O-site N in amorphous Ga-Zn mixed oxide ([Ga]:[Zn] = 2:1), at the position of a host O atom formerly bound to Ga (1.89 Å), Ga (1.93 Å) and Ga (1.96 Å)
functional: HSE
remark: a learned potential made the glass; not checked against measurements, and a related check on crystals missed; one site in one model; includes a lasting rearrangement of the glass
(1+/1-) charge transition level above the VBM: 1.26 eV

L12 Ni3Ge [Pm-3m], r2SCAN structure
functional: r²SCAN
average Fermi velocity: 1.87 ×10⁵ m/s